Computed values

formula, space group, case, theory, result
In3AgSr2, "P3m1, no. 156", -, DFT (r2SCAN), mean atomic volume 29.4 Å³/atom
Ca3Au2Ge3, Cmcm, -, DFT (r2SCAN), ΔE_f -0.75 eV per atom
strontium zinc tungstate, "P2_1/c, no. 14", (10-1) surface, DFT (r2SCAN), surface energy per unit area 1.02 J/m^2
Rh5B2, "C2/c, no. 15", -, DFT (r2SCAN), shear elastic modulus 67 GPa; Young's modulus (Y) 185 GPa
ZrIn, P4/mmm, -, DFT (r2SCAN), "line resistivity at 8 nm linewidth and 300 K (square cross-section, r2SCAN with any spin-orbit coupling correction) 19.1 μΩ·cm; electron Drude lifetime τ_D at T = 300 K from r2SCAN, with spin–orbit correction if any 12.9 fs; resistivity due to phonon scattering at 77 K, calculated with Ziman's formula 2.57 μΩ·cm; Drude plasma frequency from r2SCAN, SOC-corrected where applicable 5.05 eV; phonon-limited TCR at 300 K (r2SCAN, including any SOC correction) 0.355 % per K; resistivity anisotropy ρ_max/ρ_min (r2SCAN, with any spin-orbit correction) 2.53"
C15 V2Ta, "Fd-3m, no. 227", -, r²SCAN+rVV10, ρ_calc 10.58 g/cm^3; energy above the convex hull of competing phases 14 meV per atom; cohesive energy 6.19 eV per atom; DOS at the Fermi level 1.70 per eV per atom
Ga2Mg2Te5, "P-3m1, no. 164", -, r²SCAN+rVV10, ΔE_f -0.65 eV per atom
Ga2Si4O11, "P-1, no. 2", -, r²SCAN+rVV10, ρ_calc 3.13 g/cm^3; energy above the convex hull of competing phases 83 meV per atom; cohesive energy 6.04 eV per atom
Nb5Si3B, P63/mcm, (10-12) surface, DFT (r2SCAN), surface energy per unit area 2.38 J/m^2
ordered Mg0.25Zn0.75Te, "P-43m, no. 215", -, r²SCAN+rVV10, ρ_calc 5.16 g/cm^3; energy above the convex hull of competing phases 17 meV per atom; cohesive energy 2.75 eV per atom
calcite-type vanadium borate, -, -, "r²SCAN+U, with HSE06's ε∞", highest zone-centre vibrational frequency including the LO shift 1381 cm⁻¹; static birefringence 0.0779
SrNi2Sb2, I4/mmm, "(001) surface, no spin", DFT (r2SCAN), work function Φ 2.36 eV